DFT results

InP(110) on a cubic CdSe(110) substrate was studied in r2SCAN+rVV10 with HSE06 band edges (remark: this method missed its lab check), where its conduction band offset ΔE_c (positive if lower in CdSe) equals 0.35 eV.
F-43m CdSe(110) on I-42d CuAlTe2(110) was studied in HSE06 hybrid DFT (remark: this method missed its lab check), where its conduction band offset ΔE_c (positive if lower in CuAlTe2) equals -1.76 eV.
Measurements on the interface of InP with GaAs find a conduction band offset of 0.43 eV (in size). Within r2SCAN+rVV10 with HSE06 band edges, F-43m InP(100) on F-43m GaAs(100), fit 2 (remark: this method missed its lab check) is found to have a conduction band offset ΔE_c (positive if lower in GaAs) of -0.37 eV.
Within HSE06 hybrid DFT, F-43m InP(100) on F-43m ZnSe(100), fit 2 (remark: this method missed its lab check) is found to have a conduction band offset ΔE_c (positive if lower in ZnSe) of -0.85 eV.
Within HSE06 hybrid DFT, I-42d CuGaTe2(110) on F-43m GaSb(110) (remark: this method missed its lab check) is found to have a conduction band offset ΔE_c (positive if lower in GaSb) of 0.25 eV.
cubic CdS(100) on a cubic CdSe(100) substrate, lattice match 4 was studied in r2SCAN+rVV10 with HSE06 band edges (remark: this method missed its lab check), where its conduction band offset ΔE_c (positive if lower in CdSe) equals 0.21 eV.
I-42d CuInS2(110) on F-43m BeTe(110) was studied in r2SCAN+rVV10 with dielectric-dependent hybrid r2SCAN band edges (remark: this method missed its lab check), where its conduction band offset ΔE_c (positive if lower in BeTe) equals -1.75 eV.
InAs(110) on a cubic CdS(110) substrate was studied in r2SCAN+rVV10 (remark: this method missed its lab check), where its conduction band offset ΔE_c (positive if lower in CdS) equals -0.31 eV.
InP(110) on an AlAs(110) substrate was studied in r2SCAN+rVV10 with dielectric-dependent hybrid r2SCAN band edges (remark: this method missed its lab check), where its conduction band offset ΔE_c (positive if lower in AlAs) equals -0.43 eV.
InAs(110) on a ZnTe(110) substrate was studied in r2SCAN+rVV10 with dielectric-dependent hybrid r2SCAN band edges (remark: this method missed its lab check), where its conduction band offset ΔE_c (positive if lower in ZnTe) equals -1.76 eV.
BeTe(110) on a CuInSe2(110) substrate was studied in HSE06 hybrid DFT (remark: this method missed its lab check), where its conduction band offset ΔE_c (positive if lower in CuInSe2) equals 1.75 eV.
In experiments on the interface of GaSb with ZnTe, the conduction band offset is 1.25 eV (in size, crystalline ZnTe on GaSb(110), photoemission). F-43m GaSb(110) on F-43m ZnTe(110) was studied in r2SCAN+rVV10 with dielectric-dependent hybrid r2SCAN band edges (remark: this method missed its lab check), where its conduction band offset ΔE_c (positive if lower in ZnTe) equals -0.83 eV.
CuAlSe2(110) on a cubic ZnS(110) substrate was studied in r2SCAN+rVV10 with HSE06 band edges (remark: this method missed its lab check), where its conduction band offset ΔE_c (positive if lower in ZnS) equals -0.01 eV.
CuGaTe2(110) on an AlSb(110) substrate was studied in HSE06 hybrid DFT (remark: this method missed its lab check), where its conduction band offset ΔE_c (positive if lower in AlSb) equals -0.31 eV.
Within r2SCAN+rVV10 with HSE06 band edges, c-BN(110) on a cubic C(110) substrate (remark: this method missed its lab check) is found to have a conduction band offset ΔE_c (positive if lower in C) of -1.22 eV.
Experimentally, the interface of Ge with ZnSe has a conduction band offset of 0.51 eV (ZnSe's edge is the higher, average of several measurements, amorphous and crystalline Ge, photoemission). Within HSE06 hybrid DFT, Ge(110) on a ZnSe(110) substrate (remark: this method missed its lab check) is found to have a conduction band offset ΔE_c (positive if lower in ZnSe) of -0.09 eV.